Computed values

| Crystal | Space group | System | Functional | Mean surface excess energy per unit area [J m⁻²] | Depth of empty surface states below the conduction band minimum [eV] | Azimuthally averaged mean surface stress (tensile > 0) [N/m] |
|---|---|---|---|---|---|---|
| NbP2S8 | P-4n2 | (1 0 1) face, 2 S termination above S, S, S, P (out of PS) and S and, on the other side, S (out of PS) termination above P | r²SCAN | 0.16 | 1.04 | -0.1 |